DFT results

At the RPBE//rev-vdW-DF2 level, CH3C(C)CHC(CH2)CH2 adsorbed on Ru(10-15) (remark: the same calculation in rev-vdW-DF2 missed its lab check) shows a formation energy with CH₄(g) and H₂(g) as reference states of 7.20 eV.
At the HSE06 (relaxed in HSE06) level, the fluorine-on-oxygen substitutional defect in InGaZnO₄ (amorphous, 270 K/ps cooling) (O site coordinated by two Ga (1.88, 2.22 Å) and two In (2.18, 2.30 Å) in the pristine host, Fermi level at CBM, relative to ½F₂ and ½O₂) (remark: a learned potential made the glass; not checked against measurements; one site in one model; may include the glass's own relaxation) shows an E_form, charge state +1 of -0.46 eV.